Computed values

the aqueous cleavage of the Si-N bond of SiH(OH)2-NHSiH3 (a cluster model of silicon nitride) by H3PO4, 3 further explicit waters, etchant at 1 mol/L, associative path by LC-ωPBE-D3(BJ)/SMD//B3LYP-D4 (remark: this method missed its lab check; the change with temperature is unreliable; ωB97M-V's Si-N barriers are far below those from measured etch rates) → log10 of the Eyring rate per bond in s⁻¹ (80 °C, 1 mol/L of etchant) 5.0, log10 of the Eyring rate per bond in s⁻¹ (160 °C, 1 mol/L of etchant) 4.4
the reaction AlCl3I* → AlCl2I* + Cl* on Al-terminated γ-TiAl(110) by harmonic transition-state theory on rev-vdW-DF2 (remark: this method missed its lab check on barriers; only an estimate, as no saddle converged) → log10 of the forward rate constant in s⁻¹ (200 °C) 5.6, log10 of the forward rate constant in s⁻¹ (300 °C) 6.8, log10 of the forward rate constant in s⁻¹ (400 °C) 7.6, log10 of the backward rate constant in s⁻¹ (300 °C, per site at unit coverages) 2.3